DFT results

formula & space group & system & theory & remark & result \\
\hline
UPdSb2 & P4/nmm & +1% biaxial strain in the (001) plane & HSE12s & - & electronic DOS in a window of about ±0.4 eV centered on the Fermi energy 0.379 states/eV per atom; maximum site-projected spin moment 2.011 μB \\
rhombohedral Y3Pd2In7 & R-3m & - & MACE-MPA-0 (machine-learned potential) & without LO-TO splitting & highest-frequency Γ mode without LO–TO splitting 211 cm⁻¹ \\
tetragonal K2ZnGeSe4 & P4/nbm & - & DFT-PBEsol & - & average volume per atom 25.5 Å^3/atom \\
orthorhombic Rh6Zn3Al2Ga & Cmmm & - & DFT-PBEsol & - & bulk modulus B_0 208 GPa \\